DFT results

Within r²SCAN+rVV10, metamunirite (NaVO$_3$) is found to have a shear modulus of 24 GPa and a Young's modulus of 60 GPa.
Within r2SCAN, Ni$_3$Zn (Pm$\bar{3}$m) is found to have a shear modulus of 77 GPa and a Young's modulus of 203 GPa.
Within r2SCAN, LiEuAs (P6$_3$/mmc) is found to have a shear modulus of 39.3 GPa and a Young's modulus of 91 GPa.
GdMgPt (P-62m) was studied in PBE, where its shear modulus equals 25 GPa and its Young's modulus equals 67 GPa.